{"formula": "trisilylamine adsorbed on hydroxylated wurtzite ZnO(0001), with 5.6 bridging OH per nm²", "case": "coverage 0.92 per nm², intact", "xc": "r2SCAN+rVV10", "remark": "not checked against measurements; the slab has an unscreened polarization field; at best metastable, as a reacted form is lower in r2SCAN+rVV10; a bond of the surface opens", "adsorption energy, negative when adsorption is favourable [eV]": -1.64}
{"formula": "cubic indium phosphide", "sg": "#216", "case": "As_In, net spin 0 μB at charge +2 and 1 μB at charge +1", "xc": "r2SCAN", "configuration coordinate displacement ΔQ for the +2/+1 transition [amu^½ Å]": 1.81, "maximum ionic displacement between the +2 and +1 charge states [Å]": 0.10}